DFT results

* InAlO3 in P63/mmc, on the lattice of InGaO3: GW (G₀W₀@PBEsol) computed minimum vertical band gap 3.832 eV
* N11Si6Y3 in #100: HSE06@PBE computed minimum vertical band gap 4.498 eV
* SnSiC2 in P-4m2, +3% biaxial strain in the (110) plane, other dimensions held: HSE06@PBE computed minimum vertical band gap 2.576 eV
* Ge5C3 in P-43m: B3LYP computed minimum vertical band gap 0.544 eV